Within r2SCAN, the lithium aluminum tungsten nitride LiAlW2N4 (P-3m1) is found to have an E_f of -0.9 eV atom⁻¹.
the strontium scandium sulfide SrSc2S4 (Cmcm) was studied in HSE06, where its E_f equals -2.2 eV atom⁻¹.
the tantalum iridium germanide TaIrGe (I4mm) was studied in PBE, where its E_f equals -0.3 eV atom⁻¹.
NbSeCl (P-3m1) was studied in r2SCAN+D4, where its E_f equals -1.3 eV atom⁻¹.
Within r2SCAN+rVV10, the niobium palladium telluride Nb2Pd5Te5 (C2) is found to have an E_f of -0.4 eV atom⁻¹.
LiBa2ScPb2 (P-4m2) was studied in r2SCAN, where its E_f equals -0.7 eV atom⁻¹.
Within r2SCAN, the cesium vanadium molybdenum oxide CsVMoO6 (Ima2) is found to have an E_f of -2.4 eV atom⁻¹.
the lithium cadmium germanide LiCd2Ge (F-43m) was studied in r2SCAN, where its E_f equals 0.0 eV atom⁻¹.